Calculated properties

Q: What does r2SCAN+rVV10 give for Re on Zr's site in free-standing monolayer 1T-ZrSe2 (remark: such values missed their lab check)?
A: The (0/1-) charge transition level above the VBM is 0.85 eV, the (0/1-) charge transition level below the CBM is 0.00 eV, the (0/-1) transition level referenced to vacuum is -5.14 eV, the (1-/2-) charge transition level above the VBM is 1.17 eV, the (1-/2-) charge transition level below the CBM is -0.33 eV and the (-1/-2) transition level referenced to vacuum is -4.81 eV.

Q: What does r2SCAN on r2SCAN+rVV10 geometries give for a Si atom (bonded to H and 3 C) of intact adsorbed SiHMe3 on bare amorphous InGaZnO4 (coverage 0.86 per nm²) (remark: one small patch, and a learned potential made the glass; at best metastable, as a reacted form is lower)?
A: The ground-state partial charge on Si from Bader analysis is 2.73 e, the Si Bader charge (core-hole state, incl. hole charge) is 1.76 e and the core-hole-induced increase in the adsorbate's Bader electron count (overestimates CT) is 0.16.

Q: What does rev-vdW-DF2//r2SCAN+rVV10 give for the removal of one surface atom as TiCl4(g) on pristine rutile TiO2(110) after substitution of 2 Cl for each of 7.8 O/nm² (1.15 nm² cell) (remark: not checked against measurements; a rebuilt layer, which a real surface needn't reach; an upper bound; sensitive to the slab's thickness)?
A: The removal energy at the easiest site found, with any ligands taken from the surface is 0.10 eV.

Q: What does transition-state theory on r2SCAN+rVV10 give for the reaction Ru(tmm)(CO)3 → C7H5O3Ru* + H* (by C-H scission; Ru(tmm)(CO)3 = tricarbonyl(trimethylenemethane)ruthenium) at a full inhibitor layer of acetic acid (bound by AcOH → C2H3O2* + ½ H2; 7.4 per nm²) on bare W(110) surface (1.48 nm² cell, gas at 10 Pa) (remark: not checked against measurements; from a constrained structure, not a true saddle; the inhibitors move aside, over an unknown barrier; with estimated vibrations)?
A: The log₁₀ of the Arrhenius prefactor for the surface reaction starting from the adsorbed state, in s⁻¹, at 250 °C is 10.3 and the log10 of the forward rate constant from the adsorbed state (s⁻¹) at 250 °C is -36.4.

Q: What does r2SCAN+rVV10 give for TaF5 on amorphous HfO2 with 6.7 OH/nm² (coverage 0.84 per nm², intact) (remark: one small patch, and a learned potential made the glass)?
A: The distortion energy of the surface on adsorption is 2.72 eV, the energy cost of distorting the adsorbate from its free geometry to its adsorbed geometry is 3.30 eV, the interaction energy (E_int) of the distorted fragments, adsorbate and surface is -8.58 eV, the Ec^nl contribution to E_ads is -0.49 eV, the change in zero-point energy upon adsorption is 0.05 eV and the highest normal-mode wavenumber of the adsorbate in the harmonic approximation is 691 1/cm.

Q: What does r2SCAN-D4//ωB97X-D3(BJ) give for the gas-phase abstraction SiH2Cl2 + CH3 → SiHCl2 + CH4 (remark: the same calculation in ωB97M-V missed its lab check on activation energies)?
A: The enthalpy of the doublet transition state relative to the separated reactants at 298 K is 13.9 kJ mol⁻¹.

Task: estimate the RPBE//rev-vdW-DF2 result for the NH* + O* → OH* + N* step on the Co/Si-terminated (100) facet of CoSi (remark: not checked against measurements).
Answer: reaction energy for separately adsorbed reactants and products 0.31 eV

Task: estimate the r2SCAN on HSE06 geometries result for Mn_Ga in β-gallium oxide in C2/m, monoclinic (charge +1, spin 3/2, on the Ga site with 6 O at a mean 2.00 Å, about Cs symmetry, nucleus: Ga with 4 O at 1.82 to 1.87 Å, 3.35 Å from the atom with the most spin, mean of 2 alike).
Answer: ⁶⁹Ga quadrupolar coupling constant CQ 16.9 MHz and net unpaired spin inside the atomic Voronoi polyhedron 0.004 electrons

Q: What does r2SCAN-D4/SMD//B3LYP-D4 with 12 explicit outer waters give for the aqueous speciation reaction [WO(O2)2(H2O)2] + H2O2 = [WO(HO2)(H2O2)(O2)(OH)] + H2O (ligand, in any protonation state: peroxide) (remark: not checked against measurements, and ωB97M-V/SMD's mean absolute error on binding constants is 1.8 log units)?
A: The log10(Keq) at T = 25 °C is -4.4.

Task: estimate the r2SCAN+rVV10 result for a free-standing (111) slab of monoclinic (P21/c) ZrO2 with 2 cation layers (in-plane lattice relaxed, with areas as cut, bare) (remark: not checked against measurements; the film left that phase as it relaxed, and what it became depends on the search).
Answer: lower principal in-plane strain from the bulk's lattice (positive if tensile) -14.05 %, higher principal in-plane strain from the bulk's lattice (positive if tensile) -5.04 % and energy gained by relaxing the in-plane lattice 367.5 meV per cation

Q: What does DFT-r2SCAN give for interstitial Zr in alpha-quartz SiO2 in P3221 (in the lowest form on its migration path) (remark: the supercell may bias an open shell's anisotropy; not checked against measurements)?
A: The lowest principal elastic dipole moment at charge +2 and EF = Ev (positive sign: defect expands the lattice) is -1.3 eV, the P2 (principal elastic dipole components ordered P1 ≤ P2 ≤ P3, positive = expansive), q = +2, EF = E_VBM is 1.1 eV and the elastic dipole tensor, max. principal value (q = +2, EF at VBM, > 0 for expansion) is 8.0 eV.

Q: What does ωB97M-V/SMD//B3LYP-D4 give for the NH3-promoted aqueous-phase hydrolysis of the Ta-O linkage in the TaO(OH)2-OTaO(OH)2 cluster representing Ta2O5 (3 further explicit waters, etchant at 1 mol/L, hydrolysis) (remark: this method missed its lab check; includes the metal's uptake of water; the metal may hold too few waters; forms with a further bridge, which can be much lower, were left out)?
A: The ΔG of the reactant complex vs. separated reactants (25 °C) is -92.1 kJ mol⁻¹ and the free energy of the product complex with respect to the isolated reactants at 25 °C is -27.6 kJ mol⁻¹.